- tetragonal In₂Pt (I4/mcm, tetragonal): WC (remark: doubtful: it includes the strain energy of another functional's geometry) enthalpy of formation -0.40 eV/atom
- orthorhombic Cr₂Pd₃Pt₃ (Fmmm, orthorhombic), spins ferromagnetic: N12 magnetic moment 0.65 Bohr magnetons per atom